1. GaCaSi (space group P6₃/mmc): r2SCAN unscreened intraband plasma energy 3.81 eV, smallest eigenvalue of the unscreened plasma frequency tensor 2.64 eV, lowest plasmon frequency 13.63 eV, total solar absorptance of an opaque surface 56 %, visible light transmission (VLT) through a 10 nm film 34 %, hyperbolic bandwidth 0.00 eV
2. potassium hexafluoroiridate(IV) (K₂IrF₆) (space group P3̄m1): r2SCAN (remark: elastically unstable) density 4.84 g/cm3
3. RuSr₂O₅ (space group Pnma): r2SCAN conduction-band density-of-states effective mass 12 mₑ, CB effective density of states at 300 K 1.1e+21 per cm³, energy distance to the next-lowest conduction band with the same spin orientation 0.00 eV, effective mass (holes) 8.2 mₑ, DOS effective mass m*_DOS (holes) 6.4 mₑ, effective density of states in the valence band at 300 K 4.1e+20 per cm³
4. AuPdSc₂ (space group P4/mmm): r2SCAN CIE 1976 lightness 67, CIELAB a* 10, yellowness (b*) 24, colour coordinate C* (CIELAB) 26